Crystal  Space group  System  Theory  Result
rhombohedral Cd2AlTaO6  R3  -  HSE06  calculated least direct gap 4.68 eV
half-Heusler NbCoSb  -  -  r2SCAN  net moment 0.3 μB/atom
triclinic Mg5ScNb5SiO21  P1  -  r²SCANh  volume 12 Å³/atom
tetragonal AgInTe2  P-4m2  interstitial H atom (H_{i})  r²SCAN+rVV10  change of the cell's net moment with one H atom added 0.00 μB
trigonal Ca6Sc2O9  P-31m  -  r2SCAN  energy of formation -3.3 eV/atom
CsNaAl2Te2S2  C2/c  -  r²SCAN+rVV10  energy of formation -1.1 eV/atom
Li2FeO3  C2/m  element: O, face: (0 0 1)  r²SCAN+U  energy of a vacancy of O in a face 0.55 eV
orthorhombic Ge3SiTe4  Pmn21  -  r²SCAN+rVV10  net moment 0.0 μB/atom